When a lone Ag adatom on the H-terminated diamond(111) surface, one H per top-layer C atom is calculated with PBEsol (remark: the same calculation in r2SCAN+rVV10 missed its lab check on metal adatoms), the energy of adsorption from the free atom (negative for stable adsorption) is -0.286 eV.